DFT results

| Compound | Case | Method | Remark | net Si growth per cycle at 400 °C [atoms/nm²] | net Ti growth per cycle at 400 °C [atoms/nm²] |
|---|---|---|---|---|---|
| thermal ALD of TiSi2 on Si-terminated C54-TiSi2(111) from Ti(N(CH3)2)4, then Si2H6 | doses: 10 Pa for 2 s then 100 Pa for 10 s, with 5 s purges | a mean-field microkinetic model on RPBE//rev-vdW-DF2 (worse than guessing on published processes) | this model missed its lab check; growth from the precursor alone may be false; the model has no sink for the precursor's carbon, so any that stays limits growth; saturation is unsure, as dense layers rebuild the surface; no growth of TiSi2; that may be false, as this functional puts deposition too far uphill | 0.00 | 0.00 |